Calculated properties

[PET-OMAD-S (machine-learned potential)] Sr₅Pd₂In (Fmmm), Ca_Sr (3-fold site), on 1 of 20 sublattice sites: substitutional energy = -0.1 eV
[HSE] Y₃GaS₆ (Cmc2₁), Sn_Ga, on 1 of 4 sublattice sites (remark: doubtful: it includes the strain energy of another functional's geometry): substitutional energy = 2.1 eV
[HSE] CdCN2 (R-3m), Fe substituting for Cd, 1 in 13 (remark: doubtful: it includes the strain energy of another functional's geometry): substitutional energy = -0.6 eV
[r²SCAN] D019 Ti3Sn (P63/mmc), Ir substituting for Sn, 1 in 6: substitutional energy = 0.0 eV
[HSE] Co6Cu (C2/m), Ru substituting for Co (next to 10 Co and 2 Cu), 1 in 30 (remark: doubtful: it includes the strain energy of another functional's geometry): substitutional energy = 0.1 eV
[r2SCAN+SOC] Cu (Fm-3m), Sb substituting for Cu, 1 in 27 (remark: doubtful: it includes the strain energy of another functional's geometry): substitutional energy = 0.8 eV
[r²SCAN] Zn₂SiO₄ (I-42d), C_O, on 1 of 16 sublattice sites: substitutional energy = 7.6 eV
[GGA-PBEsol] Ti₂Sn (P6₃/mmc), Ca_Sn, on 1 of 12 sublattice sites: substitutional energy = 3.7 eV
[SevenNet-l3i5 (machine-learned potential)] TiCuAl (I4mm), Ag_Cu, on 1 of 9 sublattice sites: substitutional energy = 0.6 eV
[r²SCAN] Cu3AsS4 (I-42m), Sn substituting for As, 1 in 4: substitutional energy = -1.1 eV
[GGA-PBEsol] YZr3N4 (Pm-3m), Hf substituting for Zr, 1 in 12: substitutional energy = 0.1 eV
[HSE] Sc₂SbO₂ (I4/mmm), Mo_Sb, on 1 of 5 sublattice sites: substitutional energy = 2.4 eV
[HSE] TaTe₄ (C2/c), In_Ta, on 1 of 6 sublattice sites (remark: doubtful: it includes the strain energy of another functional's geometry): substitutional energy = 2.0 eV
[GGA-PBEsol] ZnIn₂SnAs₄ (I-42m), Ga_Zn, on 1 of 4 sublattice sites (remark: doubtful): substitutional energy = 0.2 eV
[HSE] Y2AgCu4Ga3 (C222), Si substituting for Ga (4-fold site), 1 in 9 (remark: doubtful: it includes the strain energy of another functional's geometry): substitutional energy = 0.1 eV
[r²SCAN] Sr₂FeNiO₆ (Fm-3m), Cu_Fe, on 1 of 4 sublattice sites (remark: doubtful): substitutional energy = 4.2 eV
[HSE] A15 Cr₃Ir, Li_Ir, on 1 of 8 sublattice sites: substitutional energy = 1.7 eV
[r2SCAN+rVV10] Fe3Ga (Pm-3n), Cr substituting for Fe, 1 in 24 (remark: doubtful): substitutional energy = 0.4 eV
[AM05] W₅Si₃ (C2/c), Zr_W (15-fold site), on 1 of 20 sublattice sites (remark: doubtful: it includes the strain energy of another functional's geometry): substitutional energy = -1.1 eV
[GGA-PBEsol] Al₆Ge₅ (R-3c), Sb_Ge (6-fold site), on 1 of 30 sublattice sites (remark: doubtful): substitutional energy = 0.6 eV
[GGA-PBEsol] tetrataenite (NiFe), Mn_Fe, on 1 of 16 sublattice sites: substitutional energy = 0.3 eV
[AM05] Ta₃Nb₂TiC₆ (P-1), Si_C (next to 2 Nb, 3 Ta and 1 Ti), on 1 of 12 sublattice sites (remark: doubtful: it includes the strain energy of another functional's geometry): substitutional energy = 3.3 eV
[r²SCAN] Hf₂S (P6₃/mmc), Cd_Hf, on 1 of 16 sublattice sites: substitutional energy = 1.3 eV
[GGA-PBEsol] wurtz-stannite Ag₂CdSiS₄, vanadium atom occupying a Cd lattice site, on 1 of 4 sublattice sites: substitutional energy = 0.9 eV